MACE-MPA-0 (machine-learned potential) run on NbW4Mo5 in P4/mmm finished: lowest optical phonon at the zone centre (negative if imaginary) = 53.89 cm⁻¹
rVV10 run on Xe in P63/mmc, hexagonal finished: lowest optical phonon at the zone centre (negative if imaginary) = 24.59 cm⁻¹